## gallium zinc oxide (amorphous, 1 Ga per 1 Zn), O atom (bonded to 1 Ga and 2 Zn; 3.36 Å from the defect) at interstitial H (charge -1; as H on metal; nearest metals Zn at 1.6 Å, Zn at 2.0 Å, Zn at 3.2 Å, Ga at 3.2 Å and Zn at 3.5 Å)
DFT (r2SCAN) results
remark: not checked against measurements; a learned potential made the glass; usually not the lowest form at this charge; without the cell's charged background, about 0.2 eV higher per unit of positive charge; with the core hole its sign may differ
O 1s binding energy shift without final-state effects, relative to the O average in the defect-free film: -0.32 eV
initial-state chemical shift of the O 1s XPS binding energy from the same atom's defect-free value: 0.07 eV

## HZO (HfZrO4) (Pc), Y-for-Zr substitution complexed with a C-for-O substitution, polar orthorhombic phase, Hf and Zr in alternate (001) planes, charge 0, spin 1/2, on the O site with 2 Hf and 1 Zr at a mean 2.11 Å, about C1 symmetry, nucleus: O with 2 Zr at 2.03 to 2.11 Å and 1 Hf at 2.24 Å, 2.75 Å from the atom with the most spin
r2SCAN on HSE06 geometries results
remark: this charge is never the stable one
¹⁷O NQCC: 1.29 MHz
net unpaired spin inside the atomic Voronoi polyhedron: 0.024 electrons

## beta-silicon nitride (P63/m), Ge-for-Si substitution complexed with a C-for-N substitution, lowest-energy configuration for each charge state
DFT (r2SCAN) results
remark: not checked against measurements
lowest eigenvalue of the elastic dipole tensor in charge state -1, with the Fermi level at the VBM (positive for lattice expansion): 6.5 eV
intermediate principal value of the elastic dipole tensor (positive = expansive) for charge state -1, Fermi level at the VBM: 14.6 eV
largest elastic dipole eigenvalue at charge -1, Fermi energy at the valence-band maximum (positive if the lattice expands): 15.9 eV

## clean Ru(0001), band of the rock of CH3 bonded to N (the highest in wavenumber of 3 such; one mode per cell) at the reacting site before the step NMe2* → NMe* + CH3* (earlier: NMe2 is adsorbed alone), 1.0 nm² surface cell
r2SCAN+rVV10 results
remark: not checked against measurements
absolute IR intensity A per cell (E-field perpendicular to the surface): 3.6 km/mol

## amorphous In2O3, H atom (neighbours In at 1.72 Å (which has 5 O); nearest O at 2.53 and 2.72 Å) at interstitial H (charge -1; as H on metal; nearest metals In at 1.7 Å, In at 3.1 Å, In at 3.1 Å, In at 3.2 Å and In at 3.5 Å)
HSE06 on r2SCAN geometries results
remark: such values missed their lab check, which had only other elements; a learned potential made the glass; usually not the lowest form at this charge; includes a lasting rearrangement of the glass
²H quadrupole coupling C_Q (eQV_zz/h): 0.059 MHz
quadrupolar asymmetry parameter η_Q: 0.07

## In-Ga-Zn oxide (amorphous, 3:2:1 metal atomic ratio), O atom (neighbours In at 2.10 Å (which has 6 O), Ga at 2.13 Å (5 O), In at 2.17 Å (6 O), In at 2.18 Å (5 O)), non-defective cell, melt-quench realization 3, spectrum broadened by 1 eV, photon energies calibrated using the experimental ZnO peak
r2SCAN with a full core hole results
remark: such values missed their lab check; a learned potential made the glass
photon energy at which the O K-edge absorption cross section first reaches 0.25 Mb: 531.81 eV
centroid energy of the O K-edge absorption spectrum between 528 and 548 eV: 538.20 eV
1st peak energy in O K-XANES (of 3 peaks): 533.5 eV
position of the 2nd of 3 oxygen K-edge absorption peaks: 538.4 eV
O K-edge XAS peak energy E_peak (3rd of 3): 540.3 eV

## H_i defect in amorphous In-Sn oxide, cation ratio In:Sn = 5:1, average over sites, Fermi energy at the conduction band bottom, with respect to ½H2
DD-PBE0 results
remark: a learned potential made the glass; not checked against measurements
ΔE_f (charge +1): -1.07 eV
defect formation energy ΔE_f(q = -1) with q = -1 limited to hydride geometries: 1.36 eV

## amorphous Ga2O3, Ga atom (bonded to 4 O at 1.81 to 1.85 Å), defect-free, quenched sample 7
DFT (r2SCAN) results
remark: such values missed their lab check; a learned potential made the glass
quadrupole interaction constant C_Q of the ⁷¹Ga nucleus: -9.1 MHz
quadrupolar asymmetry parameter η_Q: 0.49

## substitutional In at the Co site 3.8 Å below the Co/Si-terminated CoSi2(110) surface
rev-vdW-DF2 results
Δz of In from the topmost clean-surface atoms (positive outward): -3.46 Å
shift of In from its lattice site: 0.33 Å
nearest-neighbor In–Si distance: 2.65 Å
Bader net atomic charge Q(In): 0.01 e
maximum atomic displacement d_max in the host: 0.64 Å

## interstitial O atom in the vicinity of the a-Al2O3/a-InGa3Zn2O8 interface, 0.2 Å into the amorphous Al2O3 from interface 1, bonded to 1 Ga + 1 O at charge +1, bonded to 2 Ga + 1 Zn at charge -2, Fermi level at the VBM of amorphous InGa3Zn2O8, against O2 molecules
HISS results
remark: one site in one model; not checked against measurements
ΔE_f, charge state +1: -1.71 eV
ΔE_f, charge state 0: 0.58 eV

## self-trapped holes (a peroxide at charge +2) in amorphous In-Ga-Zn oxide (In:Ga:Zn = 1:1:2), on atoms within a few Å of an O site at the top of the valence band, originally bonded to Zn at 1.95 Å, Zn at 2.02 Å, In at 2.12 Å, In at 2.35 Å, Fermi level at the conduction band minimum, against the perfect film
DFT (r2SCAN) results
remark: a learned potential made the glass; not checked against measurements, and a related check on crystals missed; one site in one model
ΔE_f (charge +2): 2.86 eV

## ZnInGaO4 (R3m), Gd on Zn's site, ordered model, charge +1, no free-carrier scattering, 1e20 defects/cm³, averaged over directions
HSE06 (partly with r2SCAN force constants) + T-matrix and Boltzmann transport results
remark: the same calculation in r2SCAN missed its lab check on dopants that give free carriers; the real, disordered material conducts heat much less well
lattice thermal conductivity at 300 K with defect scattering from the mass difference only: 20.1 W m-1 K-1

## ditantalum nitride (Ta2N) (P-31m), In-for-Ta substitution
PBEsol on r2SCAN geometries results
remark: not checked against measurements
In impurity formation energy, referenced to bulk In and bulk Ta: 3.30 eV

## bilayer of GaSe-type Ga2SeTe (Te-Ga-Ga-Se from the bottom) on ZrSe2 sliding from AbC AbbA to AbC BccB stacking, site letters run upward, cations lowercase and anions uppercase, layers constrained to equal in-plane lattice constants
r2SCAN+rVV10 results
remark: not checked against measurements
lattice constant a: 3.854 Å
equi-biaxial in-plane strain ε_∥ in ZrSe2: 1.65 %
biaxial strain of the GaSe-type Ga2SeTe (Te-Ga-Ga-Se from the bottom) layer: -1.54 %
magnitude of the electrostatic potential step across a lone GaSe-type Ga2SeTe layer on this lattice: 0.336 V

## hydroxylated bixbyite Y2O3(111) (3.1 bridging OH nm⁻²), reaction O-Y(MeCp)2* + H2O → O-Y(MeCp)(OH)* + MeCpH (co-reactant's ligand exchange; following O-H* + Y(MeCp)3 → O-Y(MeCp)2* + MeCpH; the grafted Y is bonded to one O and one OH of the surface), 1.94 nm² supercell
transition-state theory on RPBE//r2SCAN+rVV10 results
remark: r2SCAN+rVV10 missed its lab check on barriers; the barrier may be largely the molecule's release from another site
log10 of the rate coefficient in s⁻¹ for crossing the barrier out of the adsorbed state at 400 °C: 7.8

## rock salt AlN with Zn on 25% of the cation sites and Sn on 25% of the cation sites, stress-free, one quasi-random Al24Zn12Sn12N48 cell
HSE06 on r2SCAN+rVV10 geometries results
remark: the same calculation in r2SCAN+rVV10 missed its lab check
ΔE relative to wurtzite: 456.2 meV per formula unit

## clean Al(111), N atom (bonded to 2 C and Sn; one of 2 alike) of intact adsorbed Sn(NMe2)4, areal coverage of 0.91 per square nanometer
RPBE ΔSCF on r2SCAN+rVV10 geometries results
remark: not checked against measurements; partly dissociated, with a bond stretched by over 18%; at best metastable, as a reacted form is lower; a charge-transfer final state, so the main line may lie higher
Fermi-referenced nitrogen 1s binding energy plus the adsorbate-free surface's work function, minus the 1s binding energy of nitrogen bonded to 2 C and Sn in gaseous Sn(NMe2)4: -1.71 eV

## otherwise clean Ge(001)-2×1, reaction SnH2* → SnH* + H* (decomposition of an adsorbed fragment; the group's H moves to a surface Ge atom that is bonded to its site) bridging neighbouring atoms of two dimers in one row (Ge and Ge), 2.56 nm² cell
transition-state theory on RPBE//r2SCAN+rVV10 results
remark: r2SCAN+rVV10 missed its lab check on barriers; a state with two lone dangling bonds may have a lower, spin-polarized form; the surface rearranged as it relaxed
log k (base 10, s⁻¹), 300 °C: 7.4
log k (base 10, s⁻¹), 400 °C: 8.2
log k (base 10, s⁻¹), 500 °C: 8.7

## tantalum carbide (TaC) (Fm-3m), one Br atom captured by the Ta monovacancy, Br at Ta vacancy, 5 Ta and 9 C neighbours, host C displaced off lattice sites, vacancy formation included, Br2 gas and elemental Ta references
PBEsol on rescaled r2SCAN geometries results
remark: not checked against measurements
solution energy E_sol excluding zero-point energy: 8.63 eV
heat of solution with the ZPE correction calculated in r2SCAN: 8.67 eV

## reaction Hdmap* → dmap* + H* on Al-terminated NiAl(100), Hdmap: 1-dimethylamino-2-propanol, dmap: 1-dimethylamino-2-propoxide
RPBE//rev-vdW-DF2 results
forward activation barrier from the adsorbed reactant: 0.23 eV
TS energy vs. gas-phase reactant: -0.11 eV

## interstitial Cl atom in the vicinity of the a-SiO2/a-InGaZnO4 interface, 0.1 Å from interface 2 in a-InGaZnO4, bonded to 1 O for q = +1 and to 1 In + 1 Si for q = -1, E_F at the VBM of a-InGaZnO4, relative to Cl2 molecules
HISS results
remark: one site in one model; not checked against measurements
ΔE_f, charge state +1: -0.75 eV
ΔE_f, charge state 0: 1.73 eV
ΔE_f, charge state -1: 3.06 eV

## α-cristobalite SiO2(101) with 4.9 single silanols per nm², reaction O-Ta(NMe2)4* + H2O + H2O → O-Ta(NMe2)3(OH)* + HNMe2 + H2O (co-reactant's ligand exchange; following O-H* + Ta(NMe2)5 → O-Ta(NMe2)4* + HNMe2; the grafted Ta is bonded to one O of the surface), 1.63 nm² cell
RPBE//r2SCAN+rVV10 results
remark: not checked against measurements
coadsorption energy of the two molecules before reaction (negative when bound): -0.58 eV
overall reaction energy ΔE (isolated reactants → isolated products): -0.90 eV
reaction energy from separated reactants to separated products at the most favorable site found: -1.05 eV
E(adsorbed products before desorption) − E(separated reactants): -0.56 eV
product desorption energy, both gaseous products: -0.33 eV

## otherwise clean 2×1 surface of fully strained Si0.5Ge0.5(001) on Si, in-plane strain −2.0%, reaction NH* → N* + H* (decomposition of an adsorbed fragment; the group's H moves to a surface Ge atom that is two bonds from its site) bridging the two atoms of one dimer (Si and Si), 2.36 nm² supercell
transition-state theory on RPBE//r2SCAN+rVV10 results
remark: r2SCAN+rVV10 missed its lab check on barriers; one random arrangement of the alloy
log k (base 10, s⁻¹), 400 °C: -0.2
log k (base 10, s⁻¹), 600 °C: 2.9
log k (base 10, s⁻¹), 800 °C: 4.8
log k (base 10, s⁻¹), 1000 °C: 6.1

## free-standing (110) slab of tetragonal (P42/nmc) ZrO2 with 6 cation layers, Miller indices based on a 3.6 × 3.6 × 5.2 Å unit cell, replacement of 3 O with 2 N, 1 such per 26 Å² cell on each surface
HSE06 on r2SCAN+rVV10 geometries results
remark: not checked against measurements; it may have no barrier to the lower form; only metastable
magnitude of the vacuum-level offset between the two faces: 0.01 eV

## indium gallium oxide (amorphous, 1 In per 2 Ga), O atom (bonded to 1 In and 2 Ga; 3.29 Å from the defect) at interstitial H (charge -1; as H on metal; nearest metals Ga at 1.7 Å, In at 2.1 Å, Ga at 2.5 Å, Ga at 3.1 Å and Ga at 3.4 Å)
LAK on r2SCAN geometries results
remark: such values missed their lab check; a learned potential made the glass; usually not the lowest form at this charge
C_Q(¹⁷O): 2.73 MHz

## zircon-type hafnium silicate, N-for-O substitution, overall spin moment 1 μB when the defect charge is +2, 0 μB when it is +1, metastable arrangement when it is +2
DFT (r2SCAN) results
remark: one charge is never the lowest (negative U); the same atoms are lower as another defect; the spin is unsure; such energies were too low in their lab check
vertical emission energy for recombination of a conduction band electron with the defect in charge state +2: 4.49 eV
Franck-Condon photoionization energy for hole release from charge +2: 1.51 eV

## alpha-gallium nitride, Re-for-Ga substitution, charge +1, spin 1/2, about Cs symmetry, nucleus: Ga with 4 N at 1.93 to 1.98 Å, 3.25 Å from the atom with the most spin, mean of 2 alike
hybrid DFT (HSE06) results
remark: the isotropic part lacks core polarization
A_iso(⁶⁹Ga): -8.97 MHz
Ga-69 dipolar hyperfine constant A_dip (A∥ = A_iso + 2A_dip): -0.49 MHz

## the aqueous oxidation of the Si-Si bond of SiH3-SiH3 (a cluster model of silicon) by HO2⁻, 6 further explicit waters, etchant at 1 mol/L, multistep oxidation
PBE0-D3(BJ)/SMD//B3LYP-D4 results
remark: this method missed its lab check
overall free-energy barrier ΔG‡ (25 °C, largest climb from the reactants or any earlier minimum): 57.4 kJ mol⁻¹
base-10 logarithm of the per-bond Eyring rate in s⁻¹ at 25 °C and an etchant concentration of 1 mol L⁻¹: 2.7

## CHCCHCHC on the (001) face of Al/Cu-terminated η2-CuAl in the b < c < a setting
rev-vdW-DF2 results
shortest C–Al bond length between adsorbate and surface: 1.93 Å
shortest C–Cu bond length between adsorbate and surface: 2.16 Å
d_max(C-C) within the adsorbate: 1.47 Å
carbon–hydrogen bond length in the adsorbate: 1.10 Å

## otherwise bare InAs(110), reaction PH3(g) + CH3* → PH2* + CH4(g) (exchange with a surface group; the molecule's H atom bonds to the surface group's C atom, and the rest of the molecule stays on the surface) at a surface In atom, As-H at a neighbouring site, 1.57 nm² periodic surface cell
rev-vdW-DF2//r2SCAN+rVV10 results
remark: not checked against measurements
pre-reaction adsorption energy, negative when bound: -0.61 eV
reaction energy ΔE, separated reactants → separated products: -0.88 eV
energy of reaction from isolated reactants to adsorbed products, before any product desorbs: -1.05 eV
energy cost of desorbing the gaseous product from the surface: 0.18 eV

## gaseous Cr(C8H13O3)3 (C8H13O3 has SMILES CC([O-])=CC(=O)OC(C)(C)C), from the crystal with space group P21/c, 4 formula units per primitive cell, hypothetical packing copied from the Fe analogue
rev-vdW-DF2 results
permanent dipole moment: 3.41 D
mean distance between bonded chromium and oxygen atoms: 1.958 Å

## monoclinic HfO2 (P21/c), S on O's site next to Sc on Hf's site, charge +3, on the O site with 3 Hf at 2.04 to 2.14 Å
DFT (r2SCAN) results
remark: such values missed their lab check
O 1s initial-state CLS (binding-energy scale, perfect-crystal reference) of one atom at a distance of 1.9 Å from the defect centre: 2.52 eV
O 1s initial-state CLS (binding-energy scale, perfect-crystal reference) of one atom at a distance of 2.3 Å from the defect centre: 0.68 eV
O 1s initial-state CLS (binding-energy scale, perfect-crystal reference) of one atom at a distance of 2.4 Å from the defect centre: 0.32 eV
O 1s initial-state CLS (binding-energy scale, perfect-crystal reference) of one atom at a distance of 2.7 Å from the defect centre: 2.95 eV
O 1s initial-state CLS (binding-energy scale, perfect-crystal reference) of one atom at a distance of 2.8 Å from the defect centre: 0.98 eV
initial-state E_B(defective) − E_B(pristine) for O 1s, averaged over 2 atoms 2.9 Å from the defect center: 0.50 eV